First-principles data

formula, symmetry, case, method, remark, result
wurtzite gallium mononitride, -, "silver-for-gallium substitution (Ag_Ga), total magnetic moment 3 μB for q = +1 and 2 μB for q = 0", r2SCAN, such values missed their lab check, luminescence band width at 0 K for capture of an electron by the defect with charge +1 0.32 eV
elemental silicon-I, -, "carbon-arsenic pair (C_i–As_Si), total magnetic moment 0 μB for q = +1 and 1 μB for q = 0, metastable configuration at q = 0", DD-r2SCAN, such values missed their lab check, luminescence band width at 0 K for capture of an electron by the defect with charge +1 0.04 eV; free-to-bound emission linewidth at 0 K (hole capture in charge state 0) 0.15 eV
monoclinic hafnium(IV) oxide, -, "selenium-for-oxygen substitution (Se_O), oxygen site having 4 hafnium neighbours, mean distance 2.20 Å, excess of spin-up over spin-down worth 1 μB at charge +5 and 0 μB at charge +4", HSE06, it has rearranged away from the named sites; one charge is never the lowest (negative U); an unsure charge correction; such values missed their lab check, luminescence band width at 0 K for capture of an electron by the defect with charge +5 0.49 eV
monoclinic zirconium(IV) oxide, P2_1/c, "tellurium-for-oxygen substitution (Te_O), 3-fold Zr-coordinated O site, mean distance 2.09 Å, total magnetic moment 0 μB for q = +2 and 1 μB for q = +1, metastable configuration for q = +1", r2SCAN, it has rearranged away from the named sites; one charge is never the lowest (negative U); the host also self-traps holes; such values missed their lab check, free-to-bound emission linewidth at 0 K (hole capture in charge state +1) 0.49 eV
4H-carborundum, P6_3mc, "tungsten-for-silicon substitution (W_Si), Si(k) site, total magnetization 1 μ_B (q = +1) and 2 μ_B (q = 0)", HISS, such values missed their lab check, luminescence band width at 0 K for capture of an electron by the defect with charge +1 0.38 eV; free-to-bound emission linewidth at 0 K (hole capture in charge state 0) 0.39 eV
beta-trisilicon tetranitride, -, "nitrogen-on-silicon antisite (N_Si), total magnetic moment 1 μB for q = 0 and 0 μB for q = -1, metastable configuration at q = -1", DD-r2SCAN, such values missed their lab check, luminescence band width at 0 K for capture of an electron by the defect with charge 0 0.53 eV; free-to-bound emission linewidth at 0 K (hole capture in charge state -1) 0.55 eV
α-quartz silicon(IV) oxide, P3_221, "tin-magnesium pair (Sn_Si–Mg_Si), total magnetic moment 1 μB for q = +1 and 0 μB for q = 0", HSE06, it has rearranged away from the named sites; the same atoms are lower as another defect; such values missed their lab check, luminescence band width at 0 K for capture of an electron by the defect with charge +1 0.62 eV